DFT results

formula & system & theory & remark & 0 K thermochemical threshold energy [eV] \\
\hline
ionizing collision of an electron with a free CHF$_{2}$CH$_{2}$ molecule producing C$_{2}$H$_{3}$F + F⁺ + 2e & parent molecule: 2,2-difluoroethyl radical & r2SCAN-D4//ωB97X-D3(BJ) & not checked against measurements & 20.03 \\
the gas-phase dissociative electron attachment e⁻ + PMe3 → PMe2 + CH3⁻ & - & PBE0-D3(BJ)//ωB97X-D3(BJ) & not checked against measurements & 3.09 \\